Computed values

Al1 Ni1 P1 [F-43m] | PBEsol+DMFT | largest lasting moment of a d shell in the paramagnet: 0.000 μB | largest instantaneous moment of a d shell: 0.937 μB | mass enhancement of the quasiparticles: 1.074
Fe11 Si5 [Pm-3m], Mn replacing Si (site 1 of 3), 1/10 substitution | PBEsol+DMFT | largest lasting moment of a d shell in the paramagnet: 2.733 μB | largest instantaneous moment of a d shell: 3.066 μB